Simulation summary

formula  symmetry  theory  bulk modulus B0 [GPa]
orthorhombic Mo2CoIr5  Amm2  DFT-r2SCAN  333
hexagonal AuInO2  P6_3/mmc  DFT-r2SCAN  140
tetragonal TiTaMoAl  P4mm  DFT-r2SCAN  168
tetragonal NiIrSn4  P4/mmm  DFT-r2SCAN  111